First-principles data

1. PdHfO4 (#65): DFT (r2SCAN) magnetization M 0.0 Bohr magnetons per atom
2. K2BiTi2NbO9 (#25): DFT (r2SCAN) G 59 GPa, modulus of elasticity 146 GPa
3. LiAlGe (#216), temperature: 300: hybrid DFT (HSE06) κL along c at 300 K (HSE06, phonon BTE) 17.51 W/(m·K)
4. Pd2CuBe3 (#123): r2SCAN, from the Fermi surface ⟨ħω_p⟩ 7.28 eV